First-principles data

HSE06 run on baddeleyite-type HfO₂, Sn–Sn complex (Sn_Hf–Sn_Hf), lowest formation energy configuration for each q (remark: the supercell may bias an open shell's anisotropy; not checked against measurements) finished: ΔE^f (q = +1, EF = Ev, hydrostatic, ΔV/V0 = -1.5%) = 21 meV, ΔE^f (q = +1, EF = Ev, hydrostatic, ΔV/V0 = +1.5%) = -40 meV, change in defect formation energy at -2% biaxial strain in the (001) plane for charge state +1, with the Fermi level at the VBM = -168 meV, change in defect formation energy at +2% biaxial strain in the (001) plane for charge state +1, with the Fermi level at the VBM = 43 meV, change in defect formation energy at -1% strain under uniaxial stress along [100], charge state +1, Fermi level at the VBM = -5 meV, change in defect formation energy at +1% strain under uniaxial stress along [100], charge state +1, Fermi level at the VBM = 1 meV
optB86b-vdW on r2SCAN geometries run on Mo₂C (Pbcn), Mg dopant on a Mo site (Mg_Mo) (remark: not checked against measurements) finished: solution energy of Mg relative to bulk Mg and bulk Mo = 0.75 eV
r2SCAN+rVV10 run on H-terminated 4H-SiC(0001̄) (one H per top C) with 9.2 H per nm² replaced by F, reaction H(surface) + 1/2 F2(g) → F(surface) + 1/2 H2(g), lateral cell area of 0.98 nm² (remark: this method missed its lab check on metals; a rebuilt layer, which a real surface needn't reach; on the hexagonally stacked one of this polytype's two terraces; this coverage is unstable against its neighbours, or a lower structure was missed) finished: mean reaction energy between zero coverage and this coverage = -2.51 eV
r2SCAN+rVV10 run on bare, unpassivated (111) Cu₂O, F atom (bonded to C; one of 6 alike) of intact adsorbed hexafluoroacetylacetone (enol), surface coverage 0.81 nm⁻² (remark: another termination may be more stable; the surface is metastable, as it has a lower form; includes a rearrangement of the slab; at best metastable, as a reacted form is lower) finished: r(F-C) = 1.36 Å, height z (z = 0 at the top heavy atom of the adsorbate-free surface) = 1.7 Å
RPBE//rev-vdW-DF2 run on surface reaction N₂O_ads → N₂_ads + O_ads on single-crystal Pt(111) (remark: not checked against measurements) finished: reaction energy E_rxn, non-interacting separate adsorbates = -1.34 eV
r²SCAN run on amorphous InGaZnO_x (In/Ga/Zn molar ratio 3/2/1), O atom (neighbours Ga at 1.85 Å (which has 4 O), Zn at 1.95 Å (4 O), In at 2.14 Å (6 O); 2.57 Å from the defect) at interstitial H (charge -1; as H on metal; nearest metals In at 1.8 Å, Ga at 2.0 Å, Zn at 2.0 Å, Ga at 2.8 Å and Ga at 3.1 Å) (remark: such values missed their lab check; a learned potential made the glass; usually not the lowest form at this charge) finished: NQCC C_Q for ¹⁷O = 4.95 MHz, quadrupole asymmetry parameter η = 0.21
r2SCAN-D4/SMD//B3LYP-D4 run on wet-etch reaction in which aqueous H₂F₃⁻ cleaves the Si-O bond of Si(OH)₃-OPO(OH)₂ (a molecular model of phosphosilicate glass), associative attack at 1 molar etchant, with 3 more water molecules included explicitly (remark: this method missed its lab check) finished: activation free energy at 25 °C (largest rise from the reactants or any earlier minimum) = 36.8 kJ/mol, log10 k (Eyring, per bond, k in s⁻¹, 25 °C, 1 M etchant) = 6.3
PBEsol on r2SCAN geometries run on Ag at an Ru site in a-Ru₄₆W₂₈N₂₆, unweighted average over sites (remark: not checked against measurements; a learned potential made the glass; only 1 site gave a value; sites were chosen for an easy hop of the host's atom) finished: vacancy binding energy, Eb, with a neighbouring Ru vacancy (positive if attractive) = 0.79 eV, hopping barrier to a neighbouring vacant Ru site = 0.08 eV
LAK on r2SCAN geometries run on amorphous oxide of In and Zn in the atomic ratio 5:1, O atom (bonded to 4 In; 2.99 Å from the defect) at an O vacancy holding two H (charge 0; as two H on metals; the missing O was bonded to 3 In; nearest metals In at 2.0 Å, In at 2.3 Å, In at 2.5 Å, Zn at 2.9 Å and In at 3.4 Å) (remark: such values missed their lab check; a learned potential made the glass) finished: NQCC C_Q for ¹⁷O = 1.70 MHz
LAK on r2SCAN geometries run on amorphous In-Zn oxide (In:Zn = 1:2), Zn atom (neighbours O at 1.94, 1.94 and 1.98 Å; H at 1.81 Å; nearest metal Zn at 2.73 Å; 1.81 Å from the defect) at an O vacancy holding one H (charge +1; as H on metal; the missing O was bonded to 4 Zn; nearest metals Zn at 1.9 Å, Zn at 1.9 Å, Zn at 2.0 Å, Zn at 2.5 Å and Zn at 3.5 Å) (remark: such values missed their lab check; a learned potential made the glass; the sign means little, as η is near 1) finished: C_Q (e²qQ/h) of ⁶⁷Zn = 15.3 MHz, quadrupole asymmetry parameter η = 0.90
r2SCAN+rVV10 run on GeH₄/wz-ZnO(101̄0) (clean), non-dissociative adsorption, θ = 0.75 nm⁻² (remark: at best metastable, as a reacted form is lower in r2SCAN+rVV10) finished: surface preparation energy (distortion to the adsorption geometry) = 0.05 eV, deformation energy of the adsorbate = 0.02 eV, E_int between the deformed adsorbate and surface = -0.61 eV, nonlocal dispersion component of E_ads = -0.19 eV, change in zero-point vibrational energy on adsorption = 0.03 eV, maximum adsorbate vibrational wavenumber (harmonic approximation) = 2228 1/cm
PBE0-D3(BJ)/SMD//B3LYP-D4 run on splitting of the Si–N linkage of Si(OH)₃-NHSi(OH)₃ (a molecular model of silicon nitride) by a pair of HF molecules in aqueous media, 3 additional explicit water molecules, 1 M preassociated etchant, associative pathway (remark: this method missed its lab check) finished: Gibbs free energy of association of the separated reactants into the reactant complex at 25 °C = 9.4 kJ/mol, first transition-state Gibbs energy referenced to infinitely separated reactants (silicon–fluorine bond formation and 2 hydrogen transfers, 25 °C) = 37.1 kJ/mol, ΔG of the adduct intermediate with respect to the separate reactants at 25 °C = -10.0 kJ/mol, ΔG‡(TS2) with respect to the separated reactants for Si–N bond scission at 25 °C = 2.4 kJ/mol, ΔG of the product complex vs. separated reactants (25 °C) = -59.2 kJ/mol
LAK on r2SCAN geometries run on amorphous Ga-Zn oxide (Ga:Zn = 1:5), Zn atom (bonded to 5 O at 1.93 to 2.14 Å), defect-free, quenched sample 3 (remark: such values missed their lab check; a learned potential made the glass) finished: C_Q (e²qQ/h) of ⁶⁷Zn = 6.6 MHz
transition-state theory on r2SCAN+rVV10 with PBEsol's prefactor run on Al adatom on Ir(110) (remark: this method missed its lab check on barriers; the program warned about an electronic state; the slab's magnetism may be an artefact) finished: hopping rate per path in the easiest direction at 25 °C = 1.5e+07 s⁻¹, hopping rate per path in the easiest direction at 100 °C = 1.7e+08 s⁻¹, hopping rate per path in the easiest direction at 250 °C = 2.8e+09 s⁻¹, hopping rate per path in the easiest direction at 400 °C = 1.3e+10 s⁻¹
DD-RSH-CAM run on hawleyite (CdS), Sr dopant on a Cd site (Sr_Cd) finished: nearest-neighbour Sr–S distance, charge state +2 = 2.76 Å, magnitude of the Sr displacement from its lattice site for defect charge +2 = 1.48 Å, nearest-neighbour Sr–S distance, charge state 0 = 2.75 Å, magnitude of the Sr displacement from its lattice site for defect charge 0 = 0.07 Å
LAK on r2SCAN geometries run on amorphous In-Ga-Zn oxide (In:Ga:Zn = 4:1:1), O atom (bonded to 2 In and 1 Ga; to 1 In and 2 Ga without the defect; 3.31 Å from the defect) at interstitial H (charge -1; as a hydroxyl; nearest metals Ga at 2.5 Å, Ga at 2.5 Å, In at 2.6 Å, In at 2.7 Å and In at 2.8 Å) (remark: such values missed their lab check; a learned potential made the glass; the structure isn't a minimum in HSE06; metals trap two of the electrons, and in HSE06 such forms are almost never as stable as charge +1) finished: NQCC C_Q for ¹⁷O = 3.71 MHz